Q: What does r2SCAN give for Pb5S2Te3 in C2/m?
A: The hole mass (harmonic mean over directions) is 0.141 m_e.

Task: estimate the LDA result for ordered Hg$_{0.75}$Mg$_{0.25}$S$_{0.5}$Se$_{0.5}$ in #35.
Answer: volume 25.8 Å³ per atom

Q: What does r2SCAN give for Ba$_{2}$InO$_{4}$ (barium indium oxide) in #139 (remark: doubtful)?
A: The phonon-limited resistivity at 300 K is 83.4 μΩ cm.

Task: estimate the r2SCAN-L result for the Rh-Ni-Pt-Al compound Rh$_{4}$NiPtAl$_{6}$ in #139.
Answer: volume 13.3 Å³ per atom

Q: What does BEEF-vdW give for ordered Sr$_{0.5}$Ca$_{0.5}$AuAl in #164 (lattice parameters set to SrCaAu$_{2}$Ga$_{2}$ values)?
A: The density of states within about 0.2 eV of the Fermi level is 0.636 states/eV per atom.

Q: What does HSE06 give for Th$_{2}$N$_{2}$Se in #164?
A: The computed band gap is 2.31 eV.

Task: estimate the r2SCAN result for InAl$_{3}$Ga$_{3}$P$_{4}$Sb$_{3}$ in #8 ((001)-plane biaxial strain: -3%).
Answer: lowest optical phonon at the zone centre (negative if imaginary) 32.38 cm⁻¹

Task: estimate the PET-OMAD-S (machine-learned potential) result for Li4SrAs2 in R-3m (remark: without LO-TO splitting).
Answer: highest zone-center phonon 422 cm⁻¹

Q: What does r2SCAN give for ordered MgLaLiSi$_{1.5}$Ge$_{0.5}$ in #5?
A: The volume is 20.9 Å³ per atom.

Q: What does PBEsol give for ordered Sb$_{2}$S$_{2.5}$Te$_{0.5}$ in #12?
A: The elastic Debye temperature is 164.9 K.

Task: estimate the r2SCAN result for rock-salt CaO in Fm-3m (+3% uniaxial strain along [110], other dimensions held).
Answer: energy relative to the unstrained cell 7.839 meV/atom and uniaxial stress, positive in tension 6.193 GPa

Q: What does LDA give for InAlPBi in #17 (remark: without LO-TO splitting)?
A: The highest zone-center phonon is 370 cm⁻¹.